First-principles data

orthorhombic Hf0.5Zr0.5O2(100) on amorphous SiO2, Hf atom (bonded to 6 O at 1.93 to 2.57 Å; 4.6 Å from the defect's centre; 1.4 Å into the orthorhombic Hf0.5Zr0.5O2 from the interface) at an O vacancy with added H (charge +3; 1.4 Å into the amorphous SiO2 from the interface) in a stack by PBEsol ΔSCF on HSE06 geometries (remark: atoms' shifts narrowly missed their lab check; one small model of the interface; the alloy is an ordered stand-in; includes a wider rearrangement of the stack; atoms move off their sites; the passivant doesn't stay bonded at the defect; the frozen core made Hf's shifts 21% too large in test molecules) => Hf 4f core-level shift relative to the same atom in the defect-free structure 0.41 eV, initial-state part of the defect-induced Hf 4f BE shift (same atom, with vs. without the defect) 0.44 eV, final-state term of ΔEB(Hf 4f) relative to the same atom in the defect-free model -0.03 eV